First-principles data

N on O's site near the interface of amorphous HfO2 on amorphous InGa3Zn2O8, 1.9 Å into the amorphous HfO2 from interface 1, at a site bonded to 3 Hf + 1 Zn by HISS (remark: one site in one model; one charge is only metastable; includes a wider rearrangement of the stack; not converged with the cell's size; the same calculation in HSE06 missed its lab check) => thermodynamic transition level ε(+3/+2) relative to the valence band maximum of amorphous InGa3Zn2O8 3.85 eV